Simulation summary

compound	symmetry	system	functional	average volume per atom [A^3/atom]
CuSi2P3	Imm2	-3% biaxial strain in the (100) plane	PET-OMAD-S (machine-learned potential)	17.1